Simulation summary

According to r²SCAN+rVV10, Au3TeBr (space group R3m) has an atomic volume of 27.1 Å3/atom.
At the r2SCAN level, CaMgSn2N4 (space group R-3m) shows a ΔEf of -0.51 eV per atom.
At the HSE06 level, Fe2Se3 (space group Pmmn) shows a theoretical min. direct gap of 1.87 eV.
At the r²SCAN+U level, Cs2KNiF6 (space group I4/mmm) shows a site magnetic moment (max.) of 0.91 Bohr magnetons and a μ0M of 0.07 T.
According to r2SCAN, SmMgScO4 (space group Pnma) (remark: 4f moments left out) has a net magnetic moment μ of 0.00 μB per atom.
At the r²SCAN+rVV10 level, Cs2MgNiH6 (space group I4/mmm) shows a net magnetic moment μ of 0.00 μB per atom.
At the HSE06 level, PdICl (space group Pc) shows a theoretical energy band gap of 1.42 eV.
According to r²SCAN+rVV10, NbVI6 (space group P2/m) has an atomic volume of 34.6 Å3/atom.